| crystal | symmetry | system | theory | remark | result |
|---|---|---|---|---|---|
| Pd4PtSnP | Pmma, no. 51 | - | r2SCAN | - | net spin moment 0.00 μB per atom |
| TiPt8 | I4/mmm, no. 139 | - | r2SCAN | - | net spin moment 0.00 μB per atom |
| KWO3 | Pm-3m, no. 221 | (110) slab | r2SCAN | - | surface energy per unit area 1.41 J m⁻² |
| ordered Sr0.5Ca0.5O | R-3m, no. 166 | - | r2SCAN+rVV10 | - | density 4.34 g cm⁻³; energy above the convex hull of competing phases 28 meV/atom; cohesive energy of the solid 5.60 eV atom⁻¹ |
| Fe5AlSi4 | Cmmm, no. 65 | (010) slab | RPBE | on (010), nearest to Fe | RPBE activation energy for H2 dissociation from the gas phase 0.12 eV; dissociation barrier of adsorbed H2 (RPBE) 0.22 eV; RPBE energy of the H2 dissociation transition state relative to the gas-phase molecule and clean surface -0.10 eV; dissociative chemisorption energy of H2 with fragments on neighbouring sites at the RPBE level -0.12 eV |
| TaCo2Ni | C2/m, no. 12 | (001) slab | RPBE | - | E_ads(H) from RPBE -0.67 eV; E_ads(N) from RPBE -0.58 eV; ΔE_H* − ΔE_N* (RPBE) -0.09 eV |
| Cs3BaH5 | P-3m1, no. 164 | - | LDA | - | calculated energy band gap 0.91 eV |
| AlSbO4 | Pnc2 | (011) surface | r2SCAN+rVV10 | may be polar | surface energy per unit area 2.00 J m⁻² |